First-principles data

Q: What does DD-PBE0 on HSE06 geometries give for the Fe_Ga–Mg_Ga pair in Ga1 N1 (charge -1, spin 5/2, about Cs symmetry)?
A: The total net spin on iron atoms is 4.05 electrons, the total net spin on gallium atoms is 0.12 electrons, the total net spin on magnesium atoms is 0.01 electrons and the total net spin on nitrogen atoms is 0.82 electrons.

Task: estimate the HSE06 ΔSCF on r2SCAN+rVV10 geometries result for a Si atom (in SiH3; bonded to 3 H, and to O of the surface) of reacted SiH4 (split into SiH3 (on O) and H (on Zn)) on clean (10-10) surface of wurtzite ZnO (coverage 0.75 per nm²) (remark: not checked against measurements; other products may be lower).
Answer: Si 2p3/2 CLS relative to Si coordinated to 4 H in an isolated SiH4 molecule -0.31 eV

Q: What does RPBE//rev-vdW-DF2 give for BH2* dissociation to BH* + H* at the (100) surface of rhodium?
A: The activation energy (E_a) relative to the adsorbed reactant state is 0.11 eV.

Task: estimate the LDA on PBEsol geometries result for random substitution of tungsten by molybdenum in W (Im-3m, No. 229) (25.0 per 100 lattice sites).
Answer: DOS at E_F 0.48 states/(eV atom)

Q: What does B3LYP-D4/C-PCM give for the first transition state in the aqueous cleavage of the Si-Si bond of Si(OH)F-Si on an edge of a ten-atom cage cut from silicon and capped with H, as on a (100) face (a cluster model of silicon) by acid hydrolysis with H3O⁺ (3 further explicit waters, etchant at 1 mol/L, associative path; at this point: Si-O forms)?
A: The Si-Si bond distance (bond to the leaving group) is 2.347 Å, the imaginary frequency magnitude is 76 cm-1, the length of the forming Si–O bond is 2.775 Å and the ∠(incoming group···central atom–leaving group) is 80 degrees.

Q: What does DFT-HSE06 give for Fe on Ga's site next to Zn on Ga's site in beta-Ga2O3 (C2/m) (charge -1, spin 5/2, on the Ga site with 4 O at a mean 1.84 Å and the Ga site with 6 O at a mean 2.00 Å, about C1 symmetry, nucleus: O with 1 Fe at 1.88 Å, 1 Ga at 1.89 Å and 1 Zn at 1.93 Å, 1.88 Å from the atom with the most spin)?
A: The ¹⁷O A_iso is -13.7 MHz, the ¹⁷O anisotropic HFCC A_aniso (A∥ = A_iso + 2A_aniso) is -2.52 MHz, the e²qQ/h for ¹⁷O is 3.24 MHz, the η_Q is 0.50, the Voronoi atomic spin population ρ is 0.200 electrons and the s-projected spin magnetization within the atom's PAW sphere is 0.009 electrons.

Q: What does r2SCAN+rVV10 give for a shorted capacitor of tetragonal (P4mm) BaTiO3 (001) on SrO-ended SrRuO3(001) and under SrO-ended SrMoO3(001) (17 cation planes thick, ending in TiO2, cubic perovskite SrRuO3 and cubic perovskite SrMoO3 strained to fit the film, abrupt single-domain model, polarized away from the top interface, reached by spontaneous reversal from the opposite polarity, at the interface that the polarization points away from) (remark: not checked against measurements)?
A: The out-of-plane separation Δz between the film's outermost cations and the electrode's terminating plane is 1.96 Å, the first-layer buckling of the electrode is 0.17 Å, the area-normalized Bader charge of the adjacent half-electrode is 2.11 e/nm², the average net Bader charge of the outermost O in the film is -1.32 e and the furthest extent of the film's oxygen beyond its last cation layer towards the electrode is 0.14 Å.

Task: estimate the DFT-HSE06 result for H_i in a-In-Si-O (In:Si = 14:1) (Fermi level at the conduction band minimum, against ½H2) (remark: a learned potential made the glass; the activation energy is too high, to judge by measurements on In-Ga-Zn oxides).
Answer: σ over samples of min E_f + E_m (long-range), charge +1 0.06 eV

Task: estimate the rev-vdW-DF2//r2SCAN+rVV10 result for the removal of one surface atom as GeS(g) on Ge(100) slab with S surface coverage of 0.8 atoms per square nanometre, built from the bare p(2×2) surface with buckled dimers (1.28 nm² cell) (remark: not checked against measurements; an upper bound).
Answer: lowest removal energy found among the sites, with any ligands supplied by the surface 2.52 eV

Task: estimate the DFT-HSE06 result for Ge on Hf's site in HfSiO4 (I41/amd) (charge +1, spin 1/2, about C1 symmetry, nucleus: O with 1 Si at 1.67 Å and 1 Hf at 2.16 Å, with the most spin).
Answer: smallest-magnitude principal value of the ¹⁷O hyperfine tensor 66.0 MHz, intermediate-magnitude principal value of the ¹⁷O hyperfine tensor 67.0 MHz, oxygen-17 hyperfine interaction tensor eigenvalue farthest from zero -278 MHz and A_iso^core(¹⁷O) 96.6 MHz

Q: What does HSE06 ΔSCF on r2SCAN+rVV10 geometries give for a C atom (bonded to 3 C) of intact adsorbed Pt(MeCp)Me3 on bare Si(100), with buckled dimers (p(2×2)) (coverage 0.85 per nm²) (remark: not checked against measurements; partly dissociated, with a bond stretched by over 18%; at best metastable, as a reacted form is lower; less sure, as electrons probably drifted into a level that the hole pulls down)?
A: The core-level C 1s binding-energy shift (relative to C bonded to 3 C and Pt in gaseous Pt(MeCp)Me3) is -1.17 eV.

Task: estimate the transition-state theory on r2SCAN+rVV10 result for one HF molecule in non-crystalline GeO2 (at one cell's bottleneck, in a ring of 11 Ge and 11 O atoms, centred 2.02 Å from the nearest atom of the undisturbed glass, closest contact H to O 1.41 Å) (remark: not checked against measurements; a learned potential made the glass; uncertain by an order of magnitude or more; a real film may be far more permeable).
Answer: log10 of that cell's dilute-gas permeability in mol/(m s Pa) at 200 °C -17.5 and log10 of that cell's dilute-gas permeability in mol/(m s Pa) at 400 °C -16.8

Task: estimate the ωB97X-D3(BJ) result for gaseous Fe(CO)3(PF3) (name: tricarbonyl(trifluorophosphine)iron) (remark: a ground state's spin is unsure).
Answer: stockholder (Hirshfeld) charge on Fe -0.04 e, lowest CO ligand charge (Hirshfeld) -0.03 e, maximum Hirshfeld partial charge among the CO ligands 0.01 e, sum of Hirshfeld atomic charges over the PF₃ ligand 0.04 e, Hirshfeld spin on Fe 1.68 and lowest net spin N_α − N_β on one CO ligand (Hirshfeld partitioning) 0.01

Task: estimate the BEEF-vdW on rescaled rev-vdW-DF2 geometries result for near-surface diffusion of H away from the bulk in Al/Ru-terminated RuAl(110) (1.3 H atoms/nm², from its most stable site up to 2.15 Å deep to that on the surface) (remark: not checked against measurements).
Answer: energy barrier for the entire pathway, neglecting zero-point vibrational energy 0.00 eV

Q: What does RPBE give for an ordered alloy with Pt substituting for 1 of 16 Ru atoms in Ru (P6_3/mmc, No. 194) (neutral Ru15Pt cell of symmetry P-6m2, in tension along [0001], other stresses relaxed)?
A: The Cauchy stress at 11.1% tensile strain is 34.4 GPa, the Cauchy stress at 12.5% tensile strain is 34.0 GPa, the Cauchy stress at 15% tensile strain is 33.6 GPa and the Cauchy stress at 17.5% tensile strain is 32.5 GPa.

Q: What does r2SCAN with HSE06 band edges + a hydrogenic model with r2SCAN's band mass give for Te_P in B3 AlP (remark: this method missed its lab check)?
A: The E(+/0) - E_VBM is 2.23 eV and the E_CBM - E(+/0) is 0.05 eV.

Task: estimate the HSE06 on r2SCAN geometries result for an O atom (bonded to 4 In at 2.11 to 2.40 Å) in a-In–Ga–Zn–O with cation ratio In:Ga:Zn = 3:2:1 (defect-free, quenched sample 7) (remark: such values missed their lab check; a learned potential made the glass).
Answer: ¹⁷O NMR quadrupolar coupling parameter C_Q -3.01 MHz

Task: estimate the r2SCAN+rVV10 result for the etch step (*NH)(*O)SiF2 + HF(g) + NH3(g) → (*NH)SiF3 + *OH + NH3(g) (HF breaking the Si-O back bond, with NH3 as the proton's relay; once the site has reacted with 1 HF) on Si2N2O (amorphous, surface groups per nm²: 1.7 NH2, 3.4 OH, 3.4 NH) (at the Si that starts bonded to F at 1.58, F at 1.60, O at 1.62 and N at 1.68 Å, whose 1.62 Å bond breaks, 1.18 nm² cell) (remark: one patch of a glass that a learned potential made; one site of one small amorphous model; the surface is metastable, as it has a lower form).
Answer: E_HOMO (slab, before reaction, vs. vacuum) -5.51 eV and lowest unoccupied level of the slab relative to the vacuum level before reaction -1.11 eV

Q: What does rev-vdW-DF2 give for the bilayer of one H-MoTe2 layer on one polar CuBiP2S6 layer (√3×√3 on 1×1 cells, rotated by 30°, the polar layer strained to fit, the polar layer's dipole away from H-MoTe2, which lies on its side without the Cu) (remark: not checked against measurements)?
A: The VB edge position relative to E_vac on the upper side is -5.087 eV and the CB edge position vs. top vacuum level is -4.189 eV.

Task: estimate the B2GP-PLYP-D3(BJ)//ωB97X-D3(BJ) result for the gas-phase ion-pair formation e⁻ + TeH(NEt2) → TeH⁻ + NEt2⁺ (rearranged) + e⁻ (remark: not checked against measurements).
Answer: thermodynamic threshold energy at 0 K 4.78 eV

Task: estimate the LAK on r2SCAN geometries result for the O atom (of those within 4 Å) whose 1s level changes most at an O vacancy (charge +2) in non-crystalline In-Zn oxide of metal composition In:Zn = 5:1 (remark: such values missed their lab check; a learned potential made the glass; some sites aren't minima in HSE06; some sites include a lasting rearrangement of the glass).
Answer: mean magnitude of the ¹⁷O quadrupolar coupling constant C_Q over the 8 sites coordinated by 3 In and 1 Zn 2.41 MHz and mean abs(C_Q) of ¹⁷O over 13 sites coordinated by 4 In 2.53 MHz

Task: estimate the PBEsol ΔSCF on r2SCAN+rVV10 geometries result for a C atom (in C9H24HfN3; bonded to 3 H and N; C-N 1.45 Å; one of 2 alike) of reacted Hf(NEtMe)4 (split into C9H24HfN3 (on Al and N) and C3H8N (on Al)) on clean AlN(10-10) slab (coverage 0.59 per nm²) (remark: its lab check passed, but had no case like this; other products may be lower).
Answer: C 1s binding energy (referenced to the vacuum level of the adsorbate-free surface, calibrated to one measured line) 290.94 eV

Task: estimate the r2SCAN-D4/SMD//B3LYP-D4 result for the aqueous cleavage of the Si-N bond of Si(NH2)2(OH)-NH2 (a cluster model of silicon nitride) by OH⁻ with N(CH3)4⁺ (3 further explicit waters, etchant at 1 mol/L, its parts already together, associative path) (remark: this method missed its lab check; ωB97M-V's Si-N barriers are far below those from measured etch rates).
Answer: activation free energy at 25 °C (largest rise from the reactants or any earlier minimum) 63.6 kJ mol⁻¹ and log10 k (Eyring, per bond, k in s⁻¹, 25 °C, 1 M preassociated etchant) 1.6

Q: What does PBEsol on r2SCAN+rVV10 geometries give for a wurtzite Al0.67Sc0.33N(0001) film sandwiched between two Ir(111) electrodes under short-circuit boundary conditions (8 cation planes thick, ordered alloy with zigzag chains of the rarer cation, fcc Ir strained to fit the film, abrupt single-domain model, polarized from bottom to top, with one N vacancy in the outermost layer at the bottom interface, one per 55 Å², neutral cell) (remark: not checked against measurements)?
A: The energy of vacancy formation (uncorrected, N2 reservoir at 0 K) is 1.56 eV.

Q: What does PBE0-D3(BJ)/SMD//B3LYP-D4 give for Ge–Ge bond cleavage in Ge(GeH3)2(OH)-GeH3 (Ge cluster model) by H2O, assisted by NH3, in aqueous solution (3 further explicit waters, etchant at 1 mol/L, associative path) (remark: this method missed its lab check; in ωB97M-V/SMD it lies below a neighboring minimum, so is no barrier from that side)?
A: The ΔG at 25 °C from the separated reactants to the first transition state (Ge–O bond formation with hydrogen transfer) is 49.6 kJ mol⁻¹.

Q: What does DFT-HSE06 give for Si on Hf's site next to a vacancy of O in HfO2 (Pca21) (charge +1, spin 1/2, on the O site with 4 Hf at a mean 2.18 Å, about C1 symmetry) (remark: the electron may be partly the host's own)?
A: The total net spin on hafnium atoms is 0.68 electrons, the total net spin on oxygen atoms is 0.32 electrons and the total net spin on silicon atoms is 0.00 electrons.

Task: estimate the DFT-PBEsol result for the band of the Si-O stretch of O bonded to Ga and Si (mixed with the Ga-O stretch of O bonded to Ga and Si; one mode per cell) at the reacting site before the step O-H* + O-SiH3* → (O)2SiH2* + H2 (earlier: SiH3(NiPr2) binds at O-H and loses NiPr2 as HNiPr2) on amorphous InGaZnO4 with 6.9 OH/nm² (1.2 nm² cell) (remark: such values missed their lab check in r2SCAN+rVV10; one small patch, and a learned potential made the glass).
Answer: harmonic vibrational frequency 981 cm-1

Task: estimate the r2SCAN molecular dynamics result for the recoil ejection of C from the surface of H-saturated 4H-SiC(0001) in which each topmost Si carries one H (kick along the outward normal to the C atom, which has 4 C-Si bonds to the surface and lies 2.10 Å below the highest atom, 0.98 nm² cell at 0 K, one trajectory after a recoil of 19.71 eV).
Answer: displacement of C along the outward surface normal after 33.01 fs 3.52 Å, displacement of C along the outward surface normal after 43.8 fs 4.04 Å, displacement of C along the outward surface normal after 55.57 fs 4.53 Å and displacement of C along the outward surface normal after 69.99 fs 5.02 Å

Q: What does r2SCAN on HSE06 geometries give for the Ga_Al–V_O pair in theta-Al2O3 (charge -1, spin 1/2, on the Al site with 4 O at a mean 1.77 Å and the O site with 3 Al at a mean 1.79 Å, about C1 symmetry, nucleus: O with 3 Al at 1.88 to 1.94 Å and 1 Ga at 1.99 Å, 4.54 Å from the atom with the most spin) (remark: in a test radical the isotropic part was over 25% off the all-electron value)?
A: The ¹⁷O A_iso is -67.8 MHz and the ¹⁷O anisotropic HFCC A_aniso (A∥ = A_iso + 2A_aniso) is -6.67 MHz.

Task: estimate the DFT-r2SCAN result for the Ga_Zr–Nb_Zr pair in monoclinic ZrO2 (P2_1/c, No. 14) (in its lowest form at each charge) (remark: not checked against measurements).
Answer: relaxation volume ΔV_rel of the 0 charge state -5.6 Å3, slope of the defect formation energy versus biaxial strain in the (001) plane (tensile positive) for charge state 0 213 meV/% and strain derivative of the defect formation energy under uniaxial tension along [100], charge state 0 39 meV/%

Task: estimate the RPBE//rev-vdW-DF2 result for the reaction Sc(Me-amd)Cp2* → ScCp2* + Me-amd* on Al/Sc-terminated Al3Sc(111) precovered with 6.9 H per nm² (2.03 nm² cell, Me-amd: N,N'-dimethylacetamidinate) (remark: the search may have missed a lower arrangement of the layer; any barrier to entering the layer is left out; only an estimate, as no saddle converged; further bonds break past the saddle).
Answer: apparent activation energy relative to the gas-phase reactant 2.25 eV

Q: What does DFT-r2SCAN give for polar orthorhombic (Pca21) Hf0.5Zr0.5O2 with Sr on 3.12% of the cation sites and compensating vacancies on 1.56% of the O sites (clamped to the polar phase's (001) plane at +1% biaxial strain, in its own lowest orientation, one quasi-random Zr16Hf15SrO63 cell) (remark: not checked against measurements)?
A: The energy relative to the polar orthorhombic Pca2_1 film is -5.4 meV per formula unit.